- Al3Sb2Se (Immm): PBEsol bulk modulus K 71 GPa
- Ni2 Sb1 Sn1 (Amm2, no. 38): PET-OMat-S (machine-learned potential) bulk modulus K 107 GPa
- Ba5Al6 (P-6m2): HSE06 bulk modulus K 29 GPa
- Ta1 Ti1 W5 (Fmm2, no. 42): MACE-MPA-0 (machine-learned potential) bulk modulus K 279 GPa